Simulation summary

1. silicon, C on a lattice site adjacent to a F interstitial (C_Si–F_i), net spin moment: 1 μB for charge 0, 0 μB for charge -1, metastable defect configuration for charge -1: DD-r2SCAN (remark: one charge is never the lowest (negative U); one charge would lose its carrier to a band; such values missed their lab check) vertical optical ionization energy, electron to the conduction band, initial charge state -1 0.18 eV, vertical photoluminescence energy for hole capture at charge -1 0.96 eV
2. ordered Hf0.5Zr0.5O2 (Pc), Sb at the Hf position (Sb_Hf), net spin moment: 0 μB for charge -3, 1 μB for charge -4, metastable defect configuration for charge -4: hybrid DFT (HSE06) (remark: one charge is never the lowest (negative U); the same atoms are lower as another defect; such energies were too low in their lab check) vertical optical ionization energy, electron to the conduction band, initial charge state -4 1.59 eV
3. aluminum nitride, Mg at the Al position adjacent to a H interstitial (Mg_Al–H_i), net spin moment: 0 μB for charge 0, 1 μB for charge -1, metastable defect configuration for charge -1: HISS (remark: one charge is never the lowest (negative U); such values missed their lab check) vertical optical ionization energy, electron to the conduction band, initial charge state -1 5.03 eV, vertical photoluminescence energy for hole capture at charge -1 1.58 eV
4. monoclinic zirconium dioxide (P2_1/c), N at the O position (N_O), O site type: 3 × Zr at mean 2.09 Å, spin polarization 0 μB at q = +3 and 1 μB at q = +2, metastable minimum used for q = +3: DFT (r2SCAN) (remark: one charge is never the lowest (negative U); a lower electronic state was found; the host also self-traps holes; such energies were too low in their lab check) vertical excitation energy from the VBM to the defect level, initial charge state +3 1.19 eV
5. beta-gallium(III) oxide, Ti at the Ga position adjacent to a vacant O site (Ti_Ga–Va_O), 6 O around the Ga site (mean 2.00 Å) and 3 Ga around the O site (mean 1.87 Å), M = 1 μ_B for charge +2, 0 μ_B for charge +1, charge +2 in its metastable form: DFT (r2SCAN) (remark: one charge is never the lowest (negative U); the pair isn't bound at some charges; the host also self-traps holes; such energies were too low in their lab check) vertical excitation energy from the VBM to the defect level, initial charge state +2 2.08 eV